[PBE] Zn₃MgS₂Se₂ (P3m1), neutral V_{Mg} center, 32-site supercell, all Δμ = 0 relative to the elemental phases: E_f = 4.3 eV
[SevenNet-l3i5 (machine-learned potential)] theta-CuAl₂ (I4/mcm), neutral V_{Al} center, Cu-rich limit, 24-atom supercell: E_f = 0.6 eV
[PBE+D3(BJ)] Mo₃S₄SeTe (Cm), neutral Teᵢ center, 27-site supercell, all Δμ = 0 relative to the elemental phases: E_f = 5.0 eV
[PW91] Ga₂InN₃ (P3m1), neutral Inᵢ center, 36-site supercell, all Δμ = 0 relative to the elemental phases (remark: doubtful: it includes the strain energy of another functional's geometry): E_f = 7.6 eV
[SevenNet-l3i5 (machine-learned potential)] orthorhombic perovskite PbBaO₃, neutral Liᵢ center, 30-site supercell, all Δμ = 0 relative to the elemental phases: E_f = -1.5 eV
[PBEsol+D3] Zn₂Hg₃CdTe₆ (P1), neutral Hgᵢ center, 24-site supercell, all Δμ = 0 relative to the elemental phases (remark: doubtful: it includes the strain energy of another functional's geometry): E_f = 0.9 eV
[PBE+D3] ZnCd₆S₇ (R3), neutral V_{S} center (site 3 of 3), 28-site supercell, all Δμ = 0 relative to the elemental phases (remark: doubtful: it includes the strain energy of another functional's geometry): E_f = 2.6 eV
[MACE-MPA-0 (machine-learned potential)] Ba₂PCl (R3̄m), neutral Cl_{P} center, 28-site supercell, all Δμ = 0 relative to the elemental phases: E_f = -1.2 eV
[PBEsol] InGa2Al3N6 (P3m1), neutral H interstitial, 36-atom cell, from the pure elements: E_f = 1.7 eV
[SevenNet-l3i5 (machine-learned potential)] Ta₄HfC₅ (C2/m), neutral Oᵢ center, 30-site supercell, all Δμ = 0 relative to the elemental phases: E_f = 2.1 eV
[MACE-MPA-0 (machine-learned potential)] NbTiO₄ (P4̄2₁m), neutral Ti_{Nb} center, 24-site supercell, all Δμ = 0 relative to the elemental phases: E_f = -1.8 eV
[PBEsol] ZnK₄P₂ (R3̄m), neutral V_{K} center (10-fold site), referenced to the elemental phases, 28 atoms per supercell, biaxial ε∥ = +1% in (0001): E_f = 1.8 eV